- phenakite (Be2SiO4): r2SCAN formation energy from the elements -3.02 eV atom⁻¹ [measured: formation enthalpy = -2149.3 kJ/mol (phenacite, 298 K)]
- hexagonal sodium aluminum oxide (NaAl11O17) [P63/mmc, hexagonal]: r2SCAN a-axis length 5.595 Å, lattice parameter c 22.583 Å [measured: a = 5.584, c = 22.45 Å (β-alumina)]
- Pb4FeSb6S14 [P21/c]: HSE06 stiffness matrix element C33 37.9 GPa, stiffness matrix element C44 16.9 GPa, stiffness matrix element C66 9.4 GPa
- hexagonal La2O2S [P-3m1]: r2SCAN+rVV10 a-axis length 4.045 Å, lattice parameter c 6.938 Å [measured: a = 4.051, c = 6.943 Å (hexagonal)]